Within r2SCAN, orthorhombic Ba1 N1 O2 Ta1 (Imma, no. 74) is found to have an energy of formation of -2.68 eV per atom. rhombohedral C4 Hf1 Nb1 Ta2 (R3m, no. 160) was studied in r2SCAN, where its energy of formation equals -0.85 eV per atom. Within LDA, Ti5Si (Cmmm) (remark: doubtful: it includes the strain energy of another functional's geometry) is found to have an energy of formation of -0.29 eV per atom. HfZrVSe6 (R3) was studied in rev-vdW-DF2, where its energy of formation equals -1.09 eV per atom. Within HSE06, tetragonal Ag1 In1 Sn2 (P4/mmm, no. 123) (remark: doubtful: it includes the strain energy of another functional's geometry) is found to have an energy of formation of 0.08 eV per atom. LaRhNiAl2 (P4/nmm) was studied in MACE-MPA-0 (machine-learned potential), where its energy of formation equals -0.73 eV per atom. Li4Ba2SrCaBi4 (C2/m) was studied in LDA (remark: doubtful: it includes the strain energy of another functional's geometry), where its energy of formation equals -0.90 eV per atom. triclinic Cd6 Se5 Te1 (P1, no. 1) was studied in PBEsol, where its energy of formation equals -0.45 eV per atom.